We ran r2SCAN+rVV10 on the reaction N-H* + MoO2Cl2 → N-MoO2Cl* + HCl on Si(100)-(2×1) surface with one NH2 and one H per dimer and all NH2 groups aligned on one side of the row (A = 1.18 nm² per cell) and found that its length of the new Mo-N bond in the product is 1.91 Å.
When (cyclopentadienyl)tris(dimethylamido)hafnium adsorbed on bare amorphous HfO2 (1.19 nm² cell) is calculated with r2SCAN+rVV10 (remark: crowded by its periodic images; one patch of a glass that a learned potential made), the shortest distance from the molecule's N to the surface's Hf is 2.19 Å, the shortest distance from the molecule's Hf to the surface's O is 2.18 Å, the shortest distance from the molecule's C to the surface's Hf is 2.70 Å, the elongation of the molecule's most stretched Hf-N bond on adsorption is 14 % and the net Bader charge of the adsorbed molecule is 0.17 e.
When the reaction N-H* + MoO2Cl2 → N-MoO2Cl* + HCl at a full inhibitor layer of octylphosphonic acid (bound by OctPO3H2 + NH2* → PC8H18O3* + NH3; 4.3 per nm²) on amorphous Si3N4 with surface densities of 4.3 NH2 and 4.3 NH per nm² (A = 1.16 nm² per cell) is calculated with optB88-vdW//r2SCAN+rVV10 (remark: not checked against measurements; its edge-sharing tetrahedra may be unusually reactive; one patch of a glass that a learned potential made; other bonds change too; the slab has a lower form), the reaction energy (from the separated reactants to the separated products) is 0.73 eV.
When the reaction MoCl5 → MoCl4* + Cl* at a full inhibitor layer of (dimethylamino)trimethylsilane (bound by SiMe3(NMe2) → SiC5H14N* + H*; 2.7 per nm²) on bare Si-Co-Si-terminated CoSi2(111) surface (1.10 nm² surface unit cell, gas-phase pressure of 10 Pa) is calculated with transition-state theory on r2SCAN+rVV10 (remark: not checked against measurements; from a constrained structure, not a true saddle; includes a rearrangement of the surface; other bonds change too; the adsorbed precursor is ionized, so this holds only at about one per cell; the inhibitors move aside, over an unknown barrier; the top may be a constrained point on the way into the layer; with estimated vibrations), the log10 of the prefactor of the reaction from the adsorbed state in s⁻¹ (400 °C) is 11.6, the log10 of the rate constant of the reaction from the adsorbed state in s⁻¹ (400 °C) is 12.9 and the log10 of the forward rate per site in s⁻¹, ignoring the reverse reaction (400 °C) is 4.1.
We ran rev-vdW-DF2//r2SCAN+rVV10 on the reaction AlCl3 → AlCl2* + Cl* at a full inhibitor layer of butanethiol (bound by BuSH → C4H9S* + ½ H2; 5.9 per nm²) on bare Mo(110) surface (A = 1.54 nm² per cell) (remark: not checked against measurements; other bonds change too; the inhibitors move aside, over an unknown barrier) and found that its reaction energy (from the separated reactants to the adsorbed products) is -0.49 eV.
When the reaction Hf(NMe2)4 → C8H23HfN4* + H* (by C-H scission; Hf(NMe2)4 = tetrakis(dimethylamido)hafnium) at a full inhibitor layer of aniline (bound by aniline → C6H6N* + H*; 2.7 per nm²), less one molecule per cell, on pristine NiSi(010) in the Pnma setting, where b is the smallest lattice parameter (1.13 nm² surface unit cell, gas-phase pressure of 10 Pa) is calculated with transition-state theory on rev-vdW-DF2//r2SCAN+rVV10 (remark: not checked against measurements; an unconfirmed saddle; the slab has a lower form; with estimated vibrations), the log10 of the rate constant of the reaction from the adsorbed state in s⁻¹ (250 °C) is -5.1.
When bis(ethylcyclopentadienyl)ruthenium adsorbed on a full inhibitor layer of (dimethylamino)dimethyl(octyl)silane (bound by SiMe2(nOct)(NMe2) → SiC12H28N* + ½ H2; 1.9 per nm²), less one molecule per cell, on bare Ru(0001) surface (1.57 nm² surface unit cell, gas-phase pressure of 10 Pa) is calculated with transition-state theory on optB88-vdW//r2SCAN+rVV10 (remark: not checked against measurements; the reference layer relaxed to a lower form; with estimated vibrations), the log10 of the equilibrium fractional coverage by the intact molecule, ignoring reactions (250 °C) is -1.8.
We ran HSE06-D3(BJ)//r2SCAN+rVV10 on the reaction Ru(tmm)(CO)3 → Ru(tmm)(CO)2* + CO (Ru(tmm)(CO)3 = tricarbonyl(trimethylenemethane)ruthenium) at a full inhibitor layer of (tert-butyl)(dimethylamino)dimethylsilane (bound by SiMe2(tBu)(NMe2) + H* → SiC6H15* + C2H7N; 0.7 per nm²) on methylated amorphous SiO2 with 2.8 Si-CH3/nm² and 1.4 OH/nm² (model of SiOCH) (A = 1.45 nm² per cell) (remark: not checked against measurements; one patch of a glass that a learned potential made; the slab may have a lower form) and found that its reaction energy (from the separated reactants to the separated products) is 1.25 eV.
We ran transition-state theory on optB88-vdW//r2SCAN+rVV10 on the reaction O-H* + Si(nPr)(OMe)3 → O-Si(nPr)(OMe)2* + MeOH (Si(nPr)(OMe)3 = trimethoxy(propyl)silane) on a-TiO2 with a surface OH coverage of 4.1 per nm² (1.46 nm² surface unit cell, gas-phase pressure of 10 Pa) (remark: r2SCAN+rVV10 missed its lab check on sticking probabilities; one patch of a glass that a learned potential made; the saddle covers only part of the step; the saddle may be that of another motion) and found that its log10 of the net rate per site in s⁻¹, ignoring competing reactions (150 °C) is 4.2, its log10 of the net rate per site in s⁻¹, ignoring competing reactions (250 °C) is 3.6, its log10 of the net rate per site in s⁻¹, ignoring competing reactions (350 °C) is 2.5 and its log10 of the net rate per site in s⁻¹, ignoring competing reactions (450 °C) is 1.7.
When the reaction [C8H17O3P]H* + HfCp(NMe2)3 → [C8H17O3P]Hf(C5H5)(NMe2)2* + HNMe2 (HfCp(NMe2)3 = (cyclopentadienyl)tris(dimethylamido)hafnium) at a full inhibitor layer of octylphosphonic acid (bound by OctPO3H2 → PC8H18O3* + ½ H2; 5.4 per nm²), less one molecule per cell, on bare Cu(111) surface (1.48 nm² surface unit cell, gas-phase pressure of 10 Pa) is calculated with transition-state theory on optB88-vdW//r2SCAN+rVV10 (remark: not checked against measurements; a structure isn't fully relaxed; from a constrained structure, not a true saddle; the reference layer relaxed to a lower form; the top may be a constrained point on the way into the layer; with estimated vibrations), the Arrhenius activation energy of the reaction from the adsorbed state (250 °C) is 4.10 eV, the log10 of the rate constant of the reaction from the adsorbed state in s⁻¹ (250 °C) is -26.8 and the log10 of the reaction probability per collision (250 °C) is -39.1.
We ran r2SCAN+rVV10 on the reaction Ru(chd)(CO)3 → Ru(chd)(CO)2* + CO* (Ru(chd)(CO)3 = tricarbonyl(1,3-cyclohexadiene)ruthenium) at a full inhibitor layer of ethanol (bound by EtOH → C2H5O* + ½ H2; 6.7 per nm²), less one molecule per cell, on bare TiN(100) (1.78 nm² cell) (remark: not checked against measurements) and found that its reaction energy (from the separated reactants to the adsorbed products) is 0.59 eV.
We ran transition-state theory on optB88-vdW//r2SCAN+rVV10 on the reaction Ru(acac)2(CO)2 → RuC12H14O6* (in which the surface's O-H bond parts; Ru(acac)2(CO)2 = bis(acetylacetonato)dicarbonylruthenium) on OH-covered wurtzite CoO(0001) (5.7 bridging OH/nm²) as a model for the native oxide on Co (1.40 nm² surface unit cell, gas-phase pressure of 10 Pa) (remark: r2SCAN+rVV10 missed its lab check on sticking probabilities; a lower, reacted state exists; this method nearly closes the oxide's gap) and found that its Arrhenius activation energy of the reaction from the adsorbed state (250 °C) is 0.82 eV, its log10 of the rate constant of the reaction from the adsorbed state in s⁻¹ (250 °C) is 4.0, its log10 of the reverse rate constant in s⁻¹ (250 °C) is 1.9 and its log10 of the forward rate per site in s⁻¹, ignoring the reverse reaction (250 °C) is -1.0.
When the reaction RuCpEt(CO)2 → C9H9O2Ru* + H* (by C-H scission, with the H going to the surface's N; RuCpEt(CO)2 = dicarbonyl(cyclopentadienyl)(ethyl)ruthenium) on bare cubic TaN(100), distorted (1.54 nm² cell, gas at 10 Pa) is calculated with transition-state theory on r2SCAN+rVV10 (remark: this method missed its lab check on sticking probabilities; a structure isn't fully relaxed; the ideal slab's distortion is peculiar to this cell; the product can fall back, so it assumes a further step that takes 1 s; with estimated vibrations), the log10 of the net rate per site in s⁻¹, ignoring competing reactions (150 °C) is -6.6, the log10 of the net rate per site in s⁻¹, ignoring competing reactions (250 °C) is -5.3, the log10 of the net rate per site in s⁻¹, ignoring competing reactions (350 °C) is -4.5 and the log10 of the net rate per site in s⁻¹, ignoring competing reactions (450 °C) is -3.8.
We ran r2SCAN+rVV10 on the reaction AlMe2(OiPr) → AlMe(OiPr)* + Me* (AlMe2(OiPr) = isopropoxodimethylaluminium) on disordered RuO2 on Ru(0001) with an OH density of 3.8 nm⁻² (ruthenium native-oxide model) (A = 1.57 nm² per cell) (remark: a structure isn't fully relaxed; one patch of a glass that a learned potential made; the reference surface relaxed to a lower form) and found that its Al-C distance at the transition state (a bond that the reaction breaks) is 2.96 Å, its lower bound on the transition state's imaginary frequency is 91 cm-1 and its zero-point correction to the transition-state energy (relative to the separated reactants) is 0.10 eV.
When the reaction MoO2Br* + H2 → (MoO2Br·H2)* (with its H-H bond parted) on O-MoO2Br*-bearing hydroxylated monoclinic ZrO2(-111) (4.5 bridging OH per nm²), from O-H* + MoO2Br2 → O-MoO2Br* + HBr (A = 1.33 nm² per cell) is calculated with HSE06-D3(BJ)//r2SCAN+rVV10 (remark: not checked against measurements; a structure isn't fully relaxed), the reaction energy (from the separated reactants to the adsorbed products) is -0.55 eV.
We ran transition-state theory on optB88-vdW//r2SCAN+rVV10 on the reaction [C4H9S]* + HfCp2Me2 → Me* + [C4H9S]Hf(C5H5)2Me (HfCp2Me2 = bis(cyclopentadienyl)dimethylhafnium) at a full inhibitor layer of butanethiol (bound by BuSH → C4H9S* + ½ H2; 6.1 per nm²) on bare W(110) (1.48 nm² cell, gas at 10 Pa) (remark: not checked against measurements; from a constrained structure, not a true saddle; with estimated vibrations) and found that its Arrhenius activation energy of the reaction from the adsorbed state (250 °C) is 8.72 eV, its log10 of the rate constant of the reaction from the adsorbed state in s⁻¹ (250 °C) is -74.0 and its log10 of the reaction probability per collision (250 °C) is -87.1.
We ran transition-state theory on HSE06-D3(BJ)//r2SCAN+rVV10 on the reaction O-H* + MoO2Cl2 → O-MoOCl2(OH)* on Si0.5Ge0.5(100) surface with each dimer's Si bearing OH and its Ge bearing H, on alternate sides of the dimer row (1.22 nm² surface unit cell, gas-phase pressure of 10 Pa) (remark: r2SCAN+rVV10 missed its lab check on sticking probabilities; a lower, reacted state exists; its electronic state is in doubt; one random arrangement of the alloy; the product can fall back, so it assumes a further step that takes 1 s; with estimated vibrations) and found that its log10 of the net rate per site in s⁻¹, ignoring competing reactions (150 °C) is -3.0, its log10 of the net rate per site in s⁻¹, ignoring competing reactions (250 °C) is -5.0, its log10 of the net rate per site in s⁻¹, ignoring competing reactions (350 °C) is -6.5 and its log10 of the net rate per site in s⁻¹, ignoring competing reactions (450 °C) is -7.5.
We ran RPBE//r2SCAN+rVV10 on the reaction MoO2Cl2 → MoOCl2* + O* on Co(0001), with a full layer of H in fcc hollows (0.84 nm² cell) (remark: r2SCAN+rVV10 missed its lab check on barriers; from a constrained structure, not a true saddle) and found that its activation barrier (from the adsorbed state) is 3.27 eV and its transition-state energy (relative to the separated reactants) is 3.53 eV.
When the reaction Ru(tmm)(CO)3 → Ru(tmm)(CO)2* + CO (Ru(tmm)(CO)3 = tricarbonyl(trimethylenemethane)ruthenium) on hydroxylated rutile SnO2(110) (4.7 terminal and 4.7 bridging OH per nm²) (A = 1.29 nm² per cell) is calculated with rev-vdW-DF2//r2SCAN+rVV10 (remark: not checked against measurements; sensitive to the slab's thickness), the reaction energy (from the separated reactants to the adsorbed products) is 0.73 eV, the reaction energy (from the separated reactants to the separated products) is 0.91 eV and the desorption energy of the gaseous product is 0.19 eV.
When the reaction Mo(MeCp)(CO)2(NO) → Mo(CO)2(NO)* + MeCp* (Mo(MeCp)(CO)2(NO) = dicarbonyl(methylcyclopentadienyl)(nitrosyl)molybdenum) on a-Ta2O5 with a surface OH coverage of 4.7 per nm² (A = 1.27 nm² per cell) is calculated with r2SCAN+rVV10 (remark: not checked against measurements; one patch of a glass that a learned potential made; the slab has a lower form), the reaction energy (from the separated reactants to the adsorbed products, with the surface annealed) is -0.45 eV.
When the reaction O-H* + SiHCl3 → O-SiHCl2* + HCl on a-Al2O3 with a surface OH coverage of 7.2 per nm² (1.11 nm² surface unit cell, gas-phase pressure of 10 Pa) is calculated with transition-state theory on r2SCAN+rVV10 (remark: this method missed its lab check on sticking probabilities; a lower path may exist; an adduct forms first, over the path's highest saddle; one patch of a glass that a learned potential made; other bonds change too; the slab has a lower form), the log10 of the reaction probability per collision (250 °C) is -1.3.
We ran transition-state theory on ωB97M-V//r2SCAN+rVV10 on the reaction Ge-H* + Hf(NMe2)4 → Ge-Hf(NMe2)3* + HNMe2 (Hf(NMe2)4 = tetrakis(dimethylamido)hafnium) on Ge(100)-2×1:H, with a single H on every dimer atom (1.28 nm² surface unit cell, gas-phase pressure of 10 Pa) (remark: r2SCAN+rVV10 missed its lab check on sticking probabilities) and found that its log10 of the net rate per site in s⁻¹, ignoring competing reactions (150 °C) is -0.2, its log10 of the net rate per site in s⁻¹, ignoring competing reactions (250 °C) is -0.6, its log10 of the net rate per site in s⁻¹, ignoring competing reactions (350 °C) is -0.9 and its log10 of the net rate per site in s⁻¹, ignoring competing reactions (450 °C) is -1.1.
When the reaction O-H* + HfCl4 → O-HfCl3* + HCl at a full inhibitor layer of ethanol (bound by EtOH + OH* → C2H5O* + H2O; 5.6 per nm²), less one molecule per cell, on Cu2O(100) with 5.6 bridging OH per nm² (a model of copper's native oxide) (1.43 nm² cell, gas at 10 Pa) is calculated with transition-state theory on rev-vdW-DF2//r2SCAN+rVV10 (remark: not checked against measurements; with estimated vibrations), the Arrhenius activation energy of the reaction from the adsorbed state (250 °C) is 0.80 eV, the log10 of the reverse rate constant in s⁻¹ (250 °C) is 9.2 and the log10 of the reaction probability per collision (250 °C) is -5.8.